Computed values

With HSE06 at r2SCAN's lattice, we obtain for S on C's site next to interstitial C in 4H-SiC in P63mc (4H polytype, charge +1, C1 symmetry) a d(C–C) at the defect of 1.415 Å.